Simulation summary

HSE gives polar orthorhombic ZrO2 (space group Pca2_1) with 12.5% of the cations replaced by Sc and 12.5% by Nb (stress-free, one quasi-random Zr24Sc4Nb4O64 cell) (remark: not checked against measurements) a calculated VBM–CBM gap (counting any defect levels) of 4.69 eV.